Hf2CuGe4 in Cmcm, r2SCAN structure, axes c < a < b / r2SCAN + Boltzmann transport with a constant mean free path (remark: this method missed its lab check; so anisotropic that a polycrystal's value can lie far from the mean) / apparent carrier concentration from the magnitude of the mean Hall coefficient at 295 K: 0.718 ×10²² cm⁻³ / Hall mobility at 295 K normalized to a 1 nm mean free path: 3.88 cm²/(V s)
BaPb₃ in No. 166, at the r2SCAN equilibrium geometry / LAK + Boltzmann transport with a constant mean free path (remark: the same calculation in r2SCAN missed its lab check; so anisotropic that a polycrystal's value can lie far from the mean) / apparent carrier concentration from the magnitude of the mean Hall coefficient at 295 K: 1.28 ×10²² cm⁻³ / Hall mobility at 295 K normalized to a 1 nm mean free path: 2.25 cm²/(V s)
Ir2Al9 in P21/c, r2SCAN structure, axes a < b < c / r2SCAN + spin-orbit coupling + Boltzmann transport with a constant mean free path (remark: the same calculation in r2SCAN missed its lab check) / apparent carrier concentration from the magnitude of the mean Hall coefficient at 295 K: 2.94 ×10²² cm⁻³ / Hall mobility at 295 K normalized to a 1 nm mean free path: 0.689 cm²/(V s)
C14 WBe2 in P63/mmc, r2SCAN structure / LAK + Boltzmann transport with a constant mean free path (remark: the same calculation in r2SCAN missed its lab check; the mean Hall coefficient's sign depends on the scattering that is assumed) / apparent carrier concentration from the magnitude of the mean Hall coefficient at 295 K: 1.08 ×10²² cm⁻³ / Hall mobility at 295 K normalized to a 1 nm mean free path: 2.92 cm²/(V s)
hafnium diarsenide in No. 62, crystal structure from r2SCAN, cell edges b, a, c in order of increasing length / HSE06 + Boltzmann transport with a constant mean free path (remark: the same calculation in r2SCAN missed its lab check; so anisotropic that a polycrystal's value can lie far from the mean) / apparent carrier concentration from the magnitude of the mean Hall coefficient at 295 K: 0.412 ×10²² cm⁻³ / Hall mobility at 295 K normalized to a 1 nm mean free path: 1.31 cm²/(V s)
YCo₂B₂ in No. 139, at the r2SCAN equilibrium geometry / r2SCAN + spin-orbit coupling + Boltzmann transport with a constant mean free path (remark: the same calculation in r2SCAN missed its lab check) / apparent carrier concentration from the magnitude of the mean Hall coefficient at 295 K: 2.84 ×10²² cm⁻³ / Hall mobility at 295 K normalized to a 1 nm mean free path: 1.53 cm²/(V s)
La3Pd4Ge4 in Immm, r2SCAN structure, axes a < b < c / r2SCAN + Boltzmann transport with a constant mean free path (remark: this method missed its lab check; so anisotropic that a polycrystal's value can lie far from the mean) / apparent carrier concentration from the magnitude of the mean Hall coefficient at 295 K: 3.04 ×10²² cm⁻³ / Hall mobility at 295 K normalized to a 1 nm mean free path: 1.16 cm²/(V s)
La₂Ni₅B₄ in No. 12, structure optimized with r2SCAN, axes chosen so that a > c > b / HSE06 + Boltzmann transport with a constant mean free path (remark: the same calculation in r2SCAN missed its lab check; so anisotropic that a polycrystal's value can lie far from the mean) / apparent carrier concentration from the magnitude of the mean Hall coefficient at 295 K: 3.35 ×10²² cm⁻³ / Hall mobility at 295 K normalized to a 1 nm mean free path: 0.712 cm²/(V s)
LiZnGe in No. 187, at the r2SCAN equilibrium geometry / r2SCAN + spin-orbit coupling + Boltzmann transport with a constant mean free path (remark: the same calculation in r2SCAN missed its lab check; so anisotropic that a polycrystal's value can lie far from the mean) / apparent carrier concentration from the magnitude of the mean Hall coefficient at 295 K: 0.710 ×10²² cm⁻³ / Hall mobility at 295 K normalized to a 1 nm mean free path: 3.46 cm²/(V s)
ZrRhSn in No. 190, at the r2SCAN equilibrium geometry / r2SCAN + Boltzmann transport with a constant mean free path (remark: this method missed its lab check; so anisotropic that a polycrystal's value can lie far from the mean) / apparent carrier concentration from the magnitude of the mean Hall coefficient at 295 K: 0.493 ×10²² cm⁻³ / Hall mobility at 295 K normalized to a 1 nm mean free path: 3.59 cm²/(V s)
hafnium dodecaboride in No. 225, at the r2SCAN equilibrium geometry / LAK + Boltzmann transport with a constant mean free path (remark: the same calculation in r2SCAN missed its lab check) / apparent carrier concentration from the magnitude of the mean Hall coefficient at 295 K: 2.74 ×10²² cm⁻³ / Hall mobility at 295 K normalized to a 1 nm mean free path: 1.74 cm²/(V s)
LiAg₂Al in No. 225, at the r2SCAN equilibrium geometry / HSE06 + Boltzmann transport with a constant mean free path (remark: the same calculation in r2SCAN missed its lab check) / apparent carrier concentration from the magnitude of the mean Hall coefficient at 295 K: 10.3 ×10²² cm⁻³ / Hall mobility at 295 K normalized to a 1 nm mean free path: 0.694 cm²/(V s)
tetragonal yttrium dicarbide in No. 139, at the r2SCAN equilibrium geometry / HSE06 + Boltzmann transport with a constant mean free path (remark: the same calculation in r2SCAN missed its lab check) / apparent carrier concentration from the magnitude of the mean Hall coefficient at 295 K: 2.58 ×10²² cm⁻³ / Hall mobility at 295 K normalized to a 1 nm mean free path: 2.26 cm²/(V s)
LiPdGa₂ in No. 225, at the r2SCAN equilibrium geometry / PBEsol + Boltzmann transport with a constant mean free path (remark: the same calculation in r2SCAN missed its lab check) / apparent carrier concentration from the magnitude of the mean Hall coefficient at 295 K: 7.78 ×10²² cm⁻³ / Hall mobility at 295 K normalized to a 1 nm mean free path: 0.730 cm²/(V s)
perovskite Ti₃AlC, at the r2SCAN equilibrium geometry / PBEsol + Boltzmann transport with a constant mean free path (remark: the same calculation in r2SCAN missed its lab check; the lattice has imaginary phonons at 295 K in one or more functionals) / apparent carrier concentration from the magnitude of the mean Hall coefficient at 295 K: 2.94 ×10²² cm⁻³ / Hall mobility at 295 K normalized to a 1 nm mean free path: 1.31 cm²/(V s)
SnTa₃S₆ in No. 193, at the r2SCAN equilibrium geometry / LAK + Boltzmann transport with a constant mean free path (remark: the same calculation in r2SCAN missed its lab check; so anisotropic that a polycrystal's value can lie far from the mean) / apparent carrier concentration from the magnitude of the mean Hall coefficient at 295 K: 0.507 ×10²² cm⁻³ / Hall mobility at 295 K normalized to a 1 nm mean free path: 3.23 cm²/(V s)
cubic Laves phase Al₂Ca, at the r2SCAN equilibrium geometry / LAK + Boltzmann transport with a constant mean free path (remark: the same calculation in r2SCAN missed its lab check) / apparent carrier concentration from the magnitude of the mean Hall coefficient at 295 K: 1.98 ×10²² cm⁻³ / Hall mobility at 295 K normalized to a 1 nm mean free path: 2.69 cm²/(V s)
SrMg in No. 221, at the r2SCAN equilibrium geometry / HSE06 + Boltzmann transport with a constant mean free path (remark: the same calculation in r2SCAN missed its lab check) / apparent carrier concentration from the magnitude of the mean Hall coefficient at 295 K: 5.94 ×10²² cm⁻³ / Hall mobility at 295 K normalized to a 1 nm mean free path: 0.745 cm²/(V s)
Hf₃Cu₄Ge₂ in No. 189, at the r2SCAN equilibrium geometry / r2SCAN + spin-orbit coupling + Boltzmann transport with a constant mean free path (remark: the same calculation in r2SCAN missed its lab check) / apparent carrier concentration from the magnitude of the mean Hall coefficient at 295 K: 1.59 ×10²² cm⁻³ / Hall mobility at 295 K normalized to a 1 nm mean free path: 1.31 cm²/(V s)
SrZnSb₂ in No. 62, structure optimized with r2SCAN, axes chosen so that a > c > b / r2SCAN + Boltzmann transport with a constant mean free path (remark: this method missed its lab check; without dispersion, so weakly bound layers or chains may lie too far apart; its Fermi surface is small, so slight doping could change this greatly) / apparent carrier concentration from the magnitude of the mean Hall coefficient at 295 K: 0.0212 ×10²² cm⁻³ / Hall mobility at 295 K normalized to a 1 nm mean free path: 7.58 cm²/(V s)
LuNiC2 in Amm2, r2SCAN structure, axes a < b < c / PBEsol + Boltzmann transport with a constant mean free path (remark: the same calculation in r2SCAN missed its lab check; the lattice has imaginary phonons at 295 K in one or more functionals; so anisotropic that a polycrystal's value can lie far from the mean) / apparent carrier concentration from the magnitude of the mean Hall coefficient at 295 K: 1.01 ×10²² cm⁻³ / Hall mobility at 295 K normalized to a 1 nm mean free path: 2.99 cm²/(V s)
ZrIr₃B₄ in No. 176, at the r2SCAN equilibrium geometry / LAK + Boltzmann transport with a constant mean free path (remark: the same calculation in r2SCAN missed its lab check; so anisotropic that a polycrystal's value can lie far from the mean) / apparent carrier concentration from the magnitude of the mean Hall coefficient at 295 K: 2.85 ×10²² cm⁻³ / Hall mobility at 295 K normalized to a 1 nm mean free path: 1.14 cm²/(V s)
Y₄PtGa₁₂ in No. 229, at the r2SCAN equilibrium geometry / LAK + Boltzmann transport with a constant mean free path (remark: the same calculation in r2SCAN missed its lab check) / apparent carrier concentration from the magnitude of the mean Hall coefficient at 295 K: 1.98 ×10²² cm⁻³ / Hall mobility at 295 K normalized to a 1 nm mean free path: 1.13 cm²/(V s)
Ca₂Ir₂Si in No. 15, structure optimized with r2SCAN, axes chosen so that a > c > b / HSE06 + Boltzmann transport with a constant mean free path (remark: the same calculation in r2SCAN missed its lab check; so anisotropic that a polycrystal's value can lie far from the mean) / apparent carrier concentration from the magnitude of the mean Hall coefficient at 295 K: 2.25 ×10²² cm⁻³ / Hall mobility at 295 K normalized to a 1 nm mean free path: 0.636 cm²/(V s)
Mo₂As₃ in No. 12, structure optimized with r2SCAN, axes chosen so that a > c > b / LAK + Boltzmann transport with a constant mean free path (remark: the same calculation in r2SCAN missed its lab check; so anisotropic that a polycrystal's value can lie far from the mean) / apparent carrier concentration from the magnitude of the mean Hall coefficient at 295 K: 0.987 ×10²² cm⁻³ / Hall mobility at 295 K normalized to a 1 nm mean free path: 1.74 cm²/(V s)
LuRhSn in No. 189, at the r2SCAN equilibrium geometry / HSE06 + Boltzmann transport with a constant mean free path (remark: the same calculation in r2SCAN missed its lab check) / apparent carrier concentration from the magnitude of the mean Hall coefficient at 295 K: 1.51 ×10²² cm⁻³ / Hall mobility at 295 K normalized to a 1 nm mean free path: 2.17 cm²/(V s)
SrNi4Sn2 in I4/mcm, r2SCAN structure / HSE06 + Boltzmann transport with a constant mean free path (remark: the same calculation in r2SCAN missed its lab check) / apparent carrier concentration from the magnitude of the mean Hall coefficient at 295 K: 7.69 ×10²² cm⁻³ / Hall mobility at 295 K normalized to a 1 nm mean free path: 0.554 cm²/(V s)
hexagonal zirconium ruthenium phosphide, at the r2SCAN equilibrium geometry / LAK + Boltzmann transport with a constant mean free path (remark: the same calculation in r2SCAN missed its lab check; so anisotropic that a polycrystal's value can lie far from the mean) / apparent carrier concentration from the magnitude of the mean Hall coefficient at 295 K: 1.08 ×10²² cm⁻³ / Hall mobility at 295 K normalized to a 1 nm mean free path: 3.68 cm²/(V s)
La₃Ta₂N₆ in No. 139, at the r2SCAN equilibrium geometry / r2SCAN + Boltzmann transport with a constant mean free path (remark: this method missed its lab check; so anisotropic that a polycrystal's value can lie far from the mean; numerically unsure, as it hardly conducts in one direction) / apparent carrier concentration from the magnitude of the mean Hall coefficient at 295 K: 0.221 ×10²² cm⁻³
CaPdSi in No. 14, crystal structure from r2SCAN, cell edges b, a, c in order of increasing length / HSE06 + Boltzmann transport with a constant mean free path (remark: the same calculation in r2SCAN missed its lab check) / apparent carrier concentration from the magnitude of the mean Hall coefficient at 295 K: 6.07 ×10²² cm⁻³ / Hall mobility at 295 K normalized to a 1 nm mean free path: 0.357 cm²/(V s)
HfPtGa in No. 190, at the r2SCAN equilibrium geometry / LAK + Boltzmann transport with a constant mean free path (remark: the same calculation in r2SCAN missed its lab check; so anisotropic that a polycrystal's value can lie far from the mean) / apparent carrier concentration from the magnitude of the mean Hall coefficient at 295 K: 1.42 ×10²² cm⁻³ / Hall mobility at 295 K normalized to a 1 nm mean free path: 1.10 cm²/(V s)
AuTlSb in Pna21, r2SCAN structure, axes c < a < b / r2SCAN + Boltzmann transport with a constant mean free path (remark: this method missed its lab check; without dispersion, so weakly bound layers or chains may lie too far apart; the bands' parts of the mean Hall coefficient nearly cancel, so unequal scattering could change even its sign; so anisotropic that a polycrystal's value can lie far from the mean) / apparent carrier concentration from the magnitude of the mean Hall coefficient at 295 K: 0.322 ×10²² cm⁻³ / Hall mobility at 295 K normalized to a 1 nm mean free path: 2.90 cm²/(V s)